Crystal	Symmetry	Theory	Remark	Energy of mixing from SrLiSn and SrAuSn in the P-6m2 structure [meV/atom]
Sr$_{3}$Li$_{2}$AuSn$_{3}$	R32	GGA-PBEsol	doubtful: the cell and its end members may not have kept one structure	7.277